Calculations on RbScTe₂ in P3̄m1, #164 with DFT-LDA (remark: without LO-TO splitting) yield a highest zone-center phonon of 246 cm-1.
Calculations on Rb₂P₃N₃ in Fmmm, #69 with PET-OMat-S+D3(BJ) (machine-learned potential) (remark: doubtful: it relaxed to a cell whose proportions differ from the given one's by over 8%) yield a formation energy of 0.05 eV/atom.
With r²SCAN, we obtain for BeHgZnTe₃ in Imm2, #44 a lattice constant a of 4.283 Å, a lattice constant b of 4.291 Å, a lattice constant c of 18.67 Å, a density of 6.367 g/cm³ and a mean distance to the nearest neighbour of 2.599 Å.
Calculations on ZrIrAgAl in F4̄3m, #216 with SevenNet-l3i5 (machine-learned potential) yield a lowest optical phonon at the zone centre (negative if imaginary) of 48.67 cm⁻¹.
Calculations on O3-sodium cobalt oxide (+1% biaxial strain in the (0001) plane) with r²SCAN yield a calculated band gap of 1.67 eV.
Calculations on Ba₂Cu₃Se₅ in Cmmm, #65 with r²SCAN yield a volume of 27.3 Å³/atom.
Calculations on KTlCu₄Nb₂S₈ in Pm, #6 (-1% biaxial strain in the (100) plane) with MACE-MPA-0 (machine-learned potential) yield an energy relative to the unstrained cell of 0.700 meV/atom and a mean in-plane stress, positive in tension of -0.463 GPa.
Calculations on MgHfZn2 in Fm-3m (on the lattice of MgTiZn2) with GGA-PBEsol yield a resistivity at 300 K of 10.1 μΩ cm.
With r²SCAN, we obtain for Ti4CoP in I422 a volume of 14.5 Å³/atom.
Calculations on NaCdPO4 in I-4 with DD-RSH-CAM yield a calculated smallest direct gap of 8.415 eV.
Calculations on LaCoIrGe2 in I-4m2 with HISS yield a density of states within about 0.2 eV of the Fermi level of 0.229 states/eV per atom.
With r²SCAN, we obtain for Mg4HgS5 in R3m (remark: doubtful) a lattice thermal conductivity along the c axis at 300 K of 0.955 W/(m K).
With r²SCAN, we obtain for CaZn2GaSi in I4mm (remark: without LO-TO splitting) a highest zone-center phonon of 353 cm-1.
With PET-OMAD-S (machine-learned potential), we obtain for Sn₂CSi₅ in Cmm2, #35 an elastic Debye temperature of 407.4 K.
Calculations on SrCaNI in P3̄m1, #164 (-1.5% biaxial strain in the (0001) plane) with GGA-PBEsol yield a static dielectric constant of 15.0.
Calculations on TiTaWAl in F4̄3m, #216 with HSE yield a formation energy of -0.24 eV/atom.
With rSCAN, we obtain for Pt3Cd in Pm-3m a volume of 16.1 Å³/atom.
With HSE, we obtain for Ni₅Ge in P2/m, #10 a calculated band gap of 0.00 eV.
Calculations on NiCuN in P4/nmm, #129 (at 12 GPa) with DFT-LDA yield a density of states within about 0.2 eV of the Fermi level of 0.506 states/eV per atom.
Calculations on ScZrTaO₆ in P4₂nm, #102 (-1.2% biaxial strain in the (001) plane) with r²SCAN yield a calculated band gap of 3.89 eV.
Calculations on MnCo₄Pd in P2/m, #10 with optB88-vdW yield a magnetic moment of 1.74 μB/atom.
Calculations on Ta2NbC2Si in I4mm with HSE yield a volume of 13.9 Å³/atom.
Calculations on Ga7P3Bi2Sb2 in R3m (on the lattice of In7P3Bi2Sb2) with r²SCAN yield a density of states within about 0.4 eV of the Fermi level of 0.138 states/eV per atom.
With HSE, we obtain for Ga4BSb5 in R3m a volume of 26.7 Å³/atom.